Computed values

Compound; Symmetry; System; Theory; Calculated bandgap energy [eV]
WTa2Pt; P4/mmm; on the lattice of WMo2Pt; r2SCAN meta-GGA; 0.00
InAl2Se3; C2/m; -; HSE06+D3(BJ); 2.02